InGaZnO₄ (amorphous, low density, 5.24 g/cm³), Ga atom (bonded to 4 O; 2.87 Å from the defect) at interstitial H (charge -1; as a hydroxyl; nearest metals Ga at 2.5 Å, In at 2.6 Å, In at 2.9 Å, Ga at 2.9 Å and In at 3.0 Å) by r2SCAN (remark: such values missed their lab check; a learned potential made the glass; metals trap two of the electrons, and in HSE06 such forms are almost never as stable as charge +1; includes a lasting rearrangement of the glass) -> NQCC C_Q for Ga-71 8.6 MHz, electric-field-gradient (EFG) asymmetry η 0.62